Crystal  Symmetry  Case  Functional  Remark  Result
a-In-Zn-O (cation ratio In:Zn = 5:1)  -  O atom (bonded to 4 In; 2.32 Å from the defect) at an O vacancy (charge +2; the missing O was bonded to 4 In; nearest metals In at 1.8 Å, In at 2.4 Å, In at 2.9 Å, In at 3.0 Å and Zn at 3.2 Å)  LAK on r²SCAN geometries  such values missed their lab check; a learned potential made the glass  ¹⁷O quadrupole coupling constant (C_Q) -3.01 MHz
N impurity in the bcc-W Σ3(110) twist GB  -  A = 0.85 nm² per solute  RPBE  the same calculation in r2SCAN missed its lab check  segregation energy at the most stable site, relative to an interstitial site in bulk W (negative = favorable segregation) -1.56 eV
HfO2  Pca21  Si on Hf's site next to interstitial H, charge 0, spin 1/2, about C1 symmetry, nucleus: O with 1 Si at 1.64 Å and 2 Hf at 2.12 to 2.23 Å, 1.64 Å from the atom with the most spin  PBEsol on HSE06 geometries  this charge is never the stable one; the electron may be partly the host's own  isotropic hyperfine interaction with the oxygen-17 nucleus -24.6 MHz; ¹⁷O anisotropic hfi parameter (A∥ − a)/2 -5.39 MHz; quadrupolar coupling constant χ of oxygen-17 3.06 MHz; net spin within the atom's Voronoi cell 0.032 electrons
adsorbate-free Cu (100) facet  -  F atom (bonded to 2 Cu of the surface) of adsorbed atomic F, coverage = 0.99/nm2  PBEsol ΔSCF on r²SCAN+rVV10 geometries  not checked against measurements  F 1s BE shift (after adding the work function of the surface without adsorbates, reference: F attached to H in HF vapor) -6.73 eV
the aqueous cleavage of the Sc-N bond of ScCl2(H2O)-NHSc(OH)2(H2O) (a cluster model of ScN) by HF with H3O⁺  -  3 further explicit waters, etchant at 1 mol/L, its parts already together, a path on which the metal first binds the new group  LC-ωPBE-D3(BJ)/SMD//B3LYP-D4  this method missed its lab check; includes the metal's uptake of water; the metal may hold too few waters; forms with a further bridge, which can be much lower, were left out  G(reactant complex) − G(separated reactants) at 25 °C -167.6 kJ mol⁻¹; relative Gibbs energy of TS1 (Sc-F formation, 25 °C, separated reactants taken as zero) -133.7 kJ mol⁻¹; ΔG of the intermediate vs. separated reactants (bond intact, new ligand other than H2O on the metal, 25 °C) -195.4 kJ mol⁻¹; ΔG of the product complex vs. separated reactants (25 °C) -265.2 kJ mol⁻¹
diamond cubic Si  Fd-3m  Be on Si's site, charge -1, spin 1/2, about Cs symmetry, nucleus: Si with 4 Si at 2.36 to 2.37 Å, 5.8 Å from the atom with the most spin  HSE06 hybrid DFT  probably depends on the cell's size; the isotropic part lacks core polarization  ²⁹Si A-tensor principal component of least magnitude -4.70 MHz; ²⁹Si principal hyperfine coupling constant (intermediate in magnitude) -4.82 MHz; ²⁹Si principal hyperfine coupling constant of largest magnitude -17.8 MHz
Ge(111), with one H on each top Ge atom  -  etch step (*Ge)SiH2(OH) + HCl(g) → *GeH + SiH2Cl(OH)(g) (HCl breaking the last Si-Ge back bond), 1.25 nm² cell  r²SCAN+rVV10  -  zero-point energy correction to the barrier relative to the adsorbed reactant -0.06 eV; change in zero-point energy from the separated reactants to the transition state -0.01 eV; ZPE(adsorbed reactant state) − ZPE(separated reactants) 0.06 eV; ΔZPE of reaction (isolated reactants to isolated products) 0.05 eV
amorphous GeSe₂ network  -  one H2 molecule, diffusion bottleneck in a single cell, its center 2.59 Å from the closest atom of the guest-free glass, closest contact d(H–Se) = 2.77 Å  r²SCAN on r²SCAN+rVV10 geometries  not checked against measurements; a learned potential made the glass  permeation activation energy E_P (maximum along the most favorable pathway through the glass, measured from the free gas) 0.38 eV; percolation barrier for diffusion through the glass, measured from the deepest site 0.42 eV